Calculated properties

GGA-PBEsol predicts that HfGe2Si3N8 (Pm) (+1.6% biaxial strain in the (100) plane, other dimensions held) has a mean distance to the nearest neighbour of 1.794 Å, a shortest distance from Hf to its first shell of neighbours of 1.968 Å and a longest distance from Hf to its first shell of neighbours of 2.047 Å.
GGA-PBEsol gives a sheet of Mo2ReS5Se (+2% uniaxial strain along a shortest lattice vector, other dimensions held) a mean distance to the nearest neighbour of 2.387 Å, a height between the outermost atoms of 3.206 Å, a shortest distance from Re to its first shell of neighbours of 2.345 Å and a longest distance from Re to its first shell of neighbours of 2.525 Å.
GGA-PBEsol gives fluorite CdF2 (lattice parameters set to CaF2 values) a mean distance to the nearest neighbour of 2.349 Å and a mean distance from the Cd site to its 8 nearest neighbours of 2.349 Å.
GGA-PBE predicts that TiWCo4 (F-43m, no. 216) (under uniaxial strain of -3% in the [110] direction, other dimensions fixed) has a mean distance to the nearest neighbour of 2.421 Å, a shortest distance from Ti to its first shell of neighbours of 2.680 Å and a longest distance from Ti to its first shell of neighbours of 2.854 Å.
GGA-PBEsol gives RhPt (R-3m, no. 166) (under +2.25% shear between [0001] and [11-20]) a mean distance to the nearest neighbour of 2.695 Å, a shortest distance from Rh to its first shell of neighbours of 2.695 Å and a longest distance from Rh to its first shell of neighbours of 2.745 Å.
GGA-PBEsol gives In2Ga2P3As (Pmm2, no. 25) (under uniaxial strain of +2% in the [100] direction, other dimensions fixed) a mean distance to the nearest neighbour of 2.442 Å, a shortest distance from Ga to its first shell of neighbours of 2.382 Å and a longest distance from Ga to its first shell of neighbours of 2.476 Å.
GGA-PBE predicts that Ti2N2O (Cmc21) (+2.4% shear strain between [100] and [001]) has a mean distance to the nearest neighbour of 1.859 Å, a shortest distance from Ti to its first shell of neighbours of 1.825 Å and a longest distance from Ti to its first shell of neighbours of 1.933 Å.
GGA-PBEsol gives Ta3SbSe16I2 (F222) (on the lattice of Ta3NbSe16I2) a mean distance to the nearest neighbour of 2.540 Å and a mean distance from the Sb site to its 8 nearest neighbours of 2.837 Å.
DFT-LDA predicts that GaZn (P4/mmm) (on the lattice of AgZn) has a mean distance to the nearest neighbour of 2.669 Å and a mean distance from the Ga site to its 14 nearest neighbours of 2.846 Å.
GGA-PBE gives MnTe2 (Pa-3, no. 205) (lattice parameters set to RuTe2 values) a mean distance to the nearest neighbour of 2.660 Å and a mean distance from the Mn site to its 6 nearest neighbours of 2.660 Å.
r²SCAN predicts that CrReO6 (P4/mbm) (on the lattice of CrMoO6) has a mean distance to the nearest neighbour of 1.834 Å and a mean distance from the Re site to its 6 nearest neighbours of 1.861 Å.
GGA-PBEsol predicts that a sheet of Zr2SSe3 (on the lattice of Mo2SSe3) has a mean distance to the nearest neighbour of 2.510 Å, a height between the outermost atoms of 3.741 Å and a mean distance from the Zr site to its 6 nearest neighbours of 2.609 Å.
GGA-PBE predicts that Ni4SiGe3 (Pm) (+2% biaxial strain in the (001) plane, other dimensions held) has a mean distance to the nearest neighbour of 2.361 Å, a shortest distance from Ge to its first shell of neighbours of 2.370 Å and a longest distance from Ge to its first shell of neighbours of 2.918 Å.
GGA-PBE gives AlVC2 (P3m1) (+2% biaxial strain in the (0001) plane, other dimensions held) a mean distance to the nearest neighbour of 1.968 Å, a shortest distance from Al to its first shell of neighbours of 1.998 Å and a longest distance from Al to its first shell of neighbours of 2.180 Å.
GGA-PBE predicts that perovskite BaZrS3 ((010) plane strained biaxially by -4.5%, remaining dimensions unchanged) has a mean distance to the nearest neighbour of 2.600 Å, a shortest distance from Ba to its first shell of neighbours of 3.038 Å and a longest distance from Ba to its first shell of neighbours of 3.458 Å.
GGA-PBE gives a freestanding sheet of BiSbS3 a mean distance to the nearest neighbour of 2.754 Å, a height between the outermost atoms of 6.583 Å, a lattice constant a of 3.982 Å and a mean distance from the S site to its first shell of neighbours of 2.833 Å.
GGA-PBEsol gives a freestanding sheet of FeGaO2Br2 a mean distance to the nearest neighbour of 2.114 Å, a height between the outermost atoms of 5.445 Å, a lattice constant a of 3.412 Å, a lattice constant b of 3.693 Å and a mean distance from the Br site to its 2 nearest neighbours of 2.495 Å.
GGA-PBE gives a freestanding sheet of NiO (under an in-plane biaxial strain of +2%) a mean distance to the nearest neighbour of 1.953 Å, a height between the outermost atoms of 0.000 Å, a shortest distance from O to its first shell of neighbours of 1.953 Å and a longest distance from O to its first shell of neighbours of 1.953 Å.
GGA-PBE gives BiCuSeO (P4/nmm, no. 129) (under uniaxial strain of +1.6% in the [100] direction, other dimensions fixed) a mean distance to the nearest neighbour of 2.438 Å, a shortest distance from Se to its first shell of neighbours of 2.527 Å and a longest distance from Se to its first shell of neighbours of 2.539 Å.
GGA-PBE gives In2GaAs2Sb (P3m1, no. 156) (lattice parameters set to In2GaP2Sb values) a mean distance to the nearest neighbour of 2.590 Å and a mean distance from the As site to its 4 nearest neighbours of 2.591 Å.
GGA-PBEsol gives a freestanding sheet of Hf2VSe6 (under an in-plane biaxial strain of +1.2%) a mean distance to the nearest neighbour of 2.578 Å, a height between the outermost atoms of 3.193 Å, a shortest distance from Hf to its first shell of neighbours of 2.619 Å and a longest distance from Hf to its first shell of neighbours of 2.686 Å.
GGA-PBEsol predicts that a freestanding sheet of LiNbCl6 has a mean distance to the nearest neighbour of 2.364 Å, a height between the outermost atoms of 8.689 Å, a lattice constant a of 5.878 Å, a lattice constant b of 6.168 Å and a mean distance from the Li site to its 8 nearest neighbours of 2.851 Å.
GGA-PBEsol gives anatase TiO2 (lattice parameters set to IrO2 values) a mean distance to the nearest neighbour of 1.979 Å and a mean distance from the Ti site to its 6 nearest neighbours of 1.982 Å.
GGA-PBE predicts that a freestanding sheet of TaWSe4 has a mean distance to the nearest neighbour of 2.567 Å, a height between the outermost atoms of 3.389 Å, a lattice constant a of 3.405 Å, a lattice constant b of 5.904 Å and a mean distance from the Se site to its 3 nearest neighbours of 2.580 Å.
GGA-PBE gives InAl5As6 (Cm, no. 8) (lattice parameters set to InAl5P6 values) a mean distance to the nearest neighbour of 2.396 Å and a mean distance from the As site to its 4 nearest neighbours of 2.417 Å.
GGA-PBEsol predicts that ordered CuCl0.75Br0.25 (P3m1, no. 156) (under uniaxial strain of +2.4% in the [1-100] direction, other dimensions fixed) has a mean distance to the nearest neighbour of 2.312 Å, a shortest distance from Cu to its first shell of neighbours of 2.264 Å and a longest distance from Cu to its first shell of neighbours of 2.435 Å.
GGA-PBEsol predicts that HfNi2Si2 (I4/mmm) (+2% biaxial strain in the (001) plane, other dimensions held) has a mean distance to the nearest neighbour of 2.394 Å, a shortest distance from Ni to its first shell of neighbours of 2.263 Å and a longest distance from Ni to its first shell of neighbours of 2.263 Å.
GGA-PBEsol predicts that CaSnS2 (R-3m, no. 166) (lattice parameters set to CaPbS2 values) has a mean distance to the nearest neighbour of 2.872 Å and a mean distance from the Sn site to its 6 nearest neighbours of 2.931 Å.
DFT-LDA gives CdS (P6_3mc, no. 186) (lattice parameters set to CdSe values) a mean distance to the nearest neighbour of 2.606 Å and a mean distance from the S site to its 4 nearest neighbours of 2.609 Å.
GGA-PBE gives AgCuS2 (P21/c) (+2.4% biaxial strain in the (001) plane, other dimensions held) a mean distance to the nearest neighbour of 2.338 Å, a shortest distance from Ag to its first shell of neighbours of 2.473 Å and a longest distance from Ag to its first shell of neighbours of 2.590 Å.
GGA-PBEsol gives a freestanding sheet of InCr3O4Cl4 (under an in-plane biaxial strain of -0.75%) a mean distance to the nearest neighbour of 2.101 Å, a height between the outermost atoms of 5.231 Å, a shortest distance from Cr to its first shell of neighbours of 1.941 Å and a longest distance from Cr to its first shell of neighbours of 2.040 Å.
GGA-PBEsol gives ordered Sb2Te0.5Se0.5 (P-3m1, no. 164) (under uniaxial strain of +2.25% in the [0001] direction, other dimensions fixed) a mean distance to the nearest neighbour of 2.936 Å, a shortest distance from Se to its first shell of neighbours of 2.918 Å and a longest distance from Se to its first shell of neighbours of 3.200 Å.